Simulation summary

With DFT-r2SCAN, we obtain for ordered W$_{0.8125}$Mo$_{0.1875}$ (Amm2, #38) a room-temperature resistivity of 6.4 uOhm cm.

Calculations on Y2Cu9Zn8 (R-3m) with DFT-r2SCAN yield a room-temperature resistivity of 23.8 uOhm cm.

With DFT-r2SCAN, we obtain for NiAs-type PtSb (P6$_3$/mmc, #194) a room-temperature resistivity of 18.3 uOhm cm.

Calculations on W$_2$Tc$_5$Ge$_2$ (I4/mmm, #139) with DFT-r2SCAN yield a room-temperature resistivity of 33.4 uOhm cm.

Calculations on Sc$_2$NS (P6$_3$/mmc, #194) with DFT-r2SCAN yield a room-temperature resistivity of 26.9 uOhm cm.

With DFT-r2SCAN, we obtain for PrB2C2 (P4/mbm) a room-temperature resistivity of 15.9 uOhm cm.

With DFT-PBEsol, we obtain for NaNiGa$_2$Al$_4$ (P4/mmm, #123) a room-temperature resistivity of 10.6 uOhm cm.

Calculations on KHg$_2$ (Imma, #74) with DFT-r2SCAN yield a room-temperature resistivity of 56.7 uOhm cm.